DFT results

CsTaSBr4(100) surface (C2), t_film = 11.3 Å | vdW-DF-cx | electron affinity 4.58 eV
Li2RaSiS4(100) surface (I-42m), t_film = 13.2 Å | N12 | electron affinity 2.70 eV
Cu2SnBr6 (R-3), two-dimensional (2D) nanosheet, N = 4 layers | HSE06+D3 | electron affinity 5.11 eV
CaIr2O6(10-11) surface (P-31m), t_film = 6.6 Å | r2SCAN+D3(BJ)-ATM (remark: doubtful: the cells may be in different spin or electronic states, so their differences needn't come from the stated change) | electron affinity 5.32 eV
ordered Ga0.5Al0.5As0.5Sb0.5(010) surface (Pmc21), t_film = 7.2 Å | HSE12s | electron affinity 3.94 eV
CaYAuSn(110) surface (F-43m), t_film = 5.2 Å | GGA-PBEsol | electron affinity 3.12 eV
Rb2KRhF6(110) surface (Fm-3m), t_film = 6.3 Å | HSE | electron affinity 1.36 eV
ordered GaTe0.375Se0.625 (Cm), two-dimensional (2D) nanosheet, 1-layer-thick film | HSE06+D3 (remark: doubtful) | electron affinity 3.71 eV